DFT results

compound  space group  theory  ΔE(VB1–VB2) [eV]
Sn(PO$_4$)F  Pnma  r²SCAN  0.00
cesium gold chloride (Cs$_3$AuCl$_2$)  Immm  r2SCAN+rVV10  1.13
Rb$_3$VTe$_2$S$_2$  Fmm2  r2SCAN+rVV10  0.26
GaGeAsS  P3m1  r2SCAN+rVV10  0.41
Rb$_3$Sr$_3$IO$_8$  R$\bar{3}$m  r²SCAN  0.00
ordered Ba$_{0.75}$Ca$_{0.25}$Se  Cmmm  r2SCAN+rVV10  0.00
strontium scandium rhodium oxide (Sr$_3$ScRhO$_6$)  R$\bar{3}$c  r²SCAN  0.09
calcium aluminum phosphide (Ca$_3$AlP$_3$)  Cmce  r²SCAN  0.00
C$_{10}$H$_8$FNO$_2$S  P$\bar{1}$  r2SCAN+rVV10  0.06
C$_{11}$H$_8$N$_4$  P2$_1$/m  r2SCAN+rVV10  0.00
Li$_2$YAsO  P4/mmm  r²SCAN  0.00
lithium calcium rhodium hydride (LiCaRhH$_6$)  F$\bar{4}$3m  r²SCAN  0.00
Rb2Tl3GaBr6  C2/m  r2SCAN+rVV10  0.61
sodium molybdenum sulfide (Na$_2$MoS$_4$)  P2$_1$/m  r2SCAN+rVV10  0.06
W7MoSe16  P-6m2  r2SCAN+rVV10  0.40
strontium magnesium tungstate (Sr$_2$MgWO$_6$)  C2/m  r²SCAN  0.03
strontium bismuth fluoride (Sr$_2$BiF)  Cmce  r2SCAN+rVV10  0.70
Ce(IO$_3$)$_2$F$_2$  Pna2$_1$  r²SCAN  0.00
CaLaAgTeSe$_2$  Cmcm  r2SCAN+rVV10  0.12
C$_{16}$H$_{17}$NO$_5$  P$\bar{1}$  r2SCAN+rVV10  0.01
platinum tin selenide (PtSnSe)  Pca2$_1$  r²SCAN  0.25
C17H13BrN4O2S  P-1  r2SCAN+rVV10  0.01
CuScSnSe2S  Cmcm  r²SCAN  0.19
ordered Hf$_{0.5}$Zr$_{0.5}$O$_2$  P2$_1$/c  r²SCAN  0.47